- CdBeSi2N4 in I-4, tetragonal: HSE06 hybrid DFT theoretical direct band gap 4.93 eV